GaF3(01-12) at its sixfold site, reaction Ga* + 3 F* + 2 CH3OH(g) → Ga vacancy + GaF(OCH3)2(g) + 2 HF(g) at a top Ga atom (originally bonded to 6 F), 2.01 nm² cell by HSE06-D3(BJ)//r²SCAN+rVV10 (remark: r2SCAN+rVV10 missed its lab check on which materials etch) => overall reaction energy per atom removed 4.56 eV